{"compound": "Ga vacancy near the interface of Al2O3 on GaN(0001)", "system": "interface 1: Ga-polar GaN(0001) against Al2O3, site 0.8 Å into GaN with 3 N and 1 O neighbours", "method": "r2SCAN", "remark": "one site in one model; the defect moves or rebonds away from this site; includes a wider rearrangement of the stack; not converged with the cell's size; the same calculation in HSE06 missed its lab check", "trap energy E_T − E_V for the +3/+2 transition, with respect to the GaN valence band [eV]": 0.94, "trap energy E_T − E_V for the +2/-2 transition, with respect to the GaN valence band [eV]": 1.06}
{"compound": "an O vacancy near the interface of SiO2 on the polar faces of GaN", "system": "0.7 Å into the amorphous SiO2 from interface 1, the Ga face, (0001), of GaN against SiO2, at a site bonded to 2 Ga + 1 Si", "method": "HSE06", "remark": "one site in one model; one charge is only metastable; this method missed its lab check", "trap energy E_T − E_V for the 0/-1 transition, with respect to the GaN valence band [eV]": 3.36, "trap depth below the GaN conduction band edge, 0/-1 transition [eV]": -0.15, "(0/-1) charge transition level above the a-SiO2 VBM [eV]": 4.40, "thermodynamic transition level (0/-1), energy below the conduction band minimum of amorphous SiO2 [eV]": 3.08}
{"compound": "Si dangling bond back-bonded to three N atoms near the interface of Si3N4 on the polar faces of GaN", "system": "1.0 Å into amorphous Si3N4 from interface 2 (N face, (000-1), of GaN)", "method": "HISS", "remark": "one site in one model; the same calculation in HSE06 missed its lab check", "trap energy E_T − E_V for the +1/0 transition, with respect to the GaN valence band [eV]": 3.36, "trap energy E_T − E_V for the 0/-1 transition, with respect to the GaN valence band [eV]": 3.79}